Computed values

formula; space group; case; functional; remark; room-temperature resistivity [μΩ cm]
Mo3Cu2Al; P4/mmm; -; DFT (r2SCAN); doubtful; 20.4
Nb2RuMo; C2/m; -; DFT (PBEsol); -; 11.0
Sc3AlO; Pmmm; with the lattice vectors of Sc3InO; DFT (PBEsol); -; 31.0
Hf2PdSb3; P-4m2; -; DFT (r2SCAN); -; 42.5
CaCu; Cmcm; -; DFT (r2SCAN); -; 9.3
La2PtAu; R-3m; -; DFT (PBEsol); -; 16.9
NbNi2; Cmcm; -; DFT (r2SCAN); -; 22.2
ZrAg2In; F-43m; -; DFT (PBEsol); -; 30.0
Sc2AuCuGe2; P3m1; -; DFT (PBEsol); doubtful; 44.4
Ta4SnC2P; P-6m2; -; DFT (PBEsol); -; 21.5
Ba3Ca; Fm-3m; -; DFT (r2SCAN); doubtful; 112.1
Ta2HfC3; Immm; with the lattice vectors of Ta2TiC3; DFT (r2SCAN); -; 13.3